Computed values

PBEsol gives the (100) surface of TaWGe4 (space group Cmmm) (9.4 Å film) a WF of 4.31 eV.

Stillinger-Weber (force field) gives Cd3HgTe5Zn (space group Cm) an average volume per atom of 32.7 Å3/atom.